Computed values

At the r2SCAN meta-GGA level, Al3AuGe2Sr3 (space group P-62m) shows a nearest neighbours (Au–Al) of 2.83 Å, a nearest neighbours (Al–Ge) of 2.88 Å and a nearest neighbours (Sr–Au) of 3.11 Å.
At the r2SCAN meta-GGA level, As2Cd2CuO8 (space group P-1) shows a volume of 14 Å³ per atom.
At the r²SCAN+rVV10 level, AsPdTe4 (space group P2/m) shows an interband ε2 (3 eV) of 20 and an interband ε2 (5 eV) of 3.8.
According to r²SCAN+rVV10, Ag2BaCl6Cs2 (space group C2/m) has a hole mass (along b) of 1.9 m_e, a hole mass (at 4° from [10−1]) of 2.4 m_e and a hole mass (at 25° from the normal to the ab plane) of 9.8 m_e.
According to r²SCAN+U+rVV10, Cs2SnVBr6 (space group Fm-3m) has a nearest neighbours (V–Br) of 2.64 Å, a nearest neighbours (Sn–Br) of 2.90 Å and a nearest neighbours (Cs–Br) of 3.92 Å.
At the r²SCAN+rVV10 level, C12H12ClCuN5O6 (space group P-1) shows a field gradient Vzz (Cu) of -13.2 ×10²¹ V/m², a field gradient's asymmetry (Cu) of 0.25, a quadrupole coupling size (Cu) of 70.4 MHz, a highest NQR line (Cu) of 35.5 MHz, a field gradient Vzz (Cl) of -0.46 ×10²¹ V/m² and a field gradient's asymmetry (Cl) of 0.70.
At the r2SCAN meta-GGA level, AlIn3Zr4 (space group P4/mmm) shows an absorption of a small sphere in water (400 to 700 nm) of 14 μm²/μm³ and an absorption of a small sphere in water (700 to 1350 nm) of 6.7 μm²/μm³.
At the r2SCAN meta-GGA level, Cr3Mo2W (space group Cmmm) shows an interband ε2 (3 eV) of 29 and an interband ε2 (5 eV) of 17.
According to r2SCAN meta-GGA, Au2CaSb (space group Pmmm) has a permittivity at 633 nm (ε1) of 1.7 and a permittivity at 633 nm (ε2) of 17.
According to r2SCAN meta-GGA, LaIrAl4 (space group Cmcm) has a field gradient Vzz (La) of 9.92 ×10²¹ V/m², a field gradient's asymmetry (La) of 0.35, a quadrupole coupling size (La) of 49.4 MHz and a highest NQR line (La) of 10.5 MHz.
According to r²SCAN+rVV10, AsBiSb2Sr6 (space group P2_1/c) has a bulk modulus of 29 GPa.
According to HSE06 hybrid DFT, CoO7P2Pd (space group C2) has a sizes of the largest moments within atomic spheres (Co) of 2.60 μB.
At the r²SCAN+rVV10 level, Br6CdI2Tl6 (space group Fm-3m) shows a volume of 40 Å³ per atom.
At the HSE06 hybrid DFT level, Ba2Cu2NbNdO8 (space group P4/mmm) (remark: 4f moments left out) shows a sizes of the largest moments within atomic spheres (Cu) of 0.68 μB. In experiments on Ba2Cu2NbNdO8 (phase not stated), the ordered moment is 0.5 μB (powder, for Cu, approximate, neutron diffraction).
At the r2SCAN meta-GGA level, Ca2Ir2Ni (space group Immm) shows a volume of 20 Å³ per atom.
According to r2SCAN meta-GGA, AlF9Y2 (space group P-3m1) has a mean Bader basin volume (Y) of 12.6 Å³, a mean Bader basin volume (Al) of 3.0 Å³ and a mean Bader basin volume (F) of 17.1 Å³.